At the DFT (r2SCAN) level, F at the Σ3 (110) twist grain boundary in bcc Mo (one solute atom per 0.84 nm²) (remark: not checked against measurements) shows a FS segregation energy with the solute in its most stable site on either fracture surface, substitutional site in bulk Mo as zero (negative = bound) of -5.27 eV.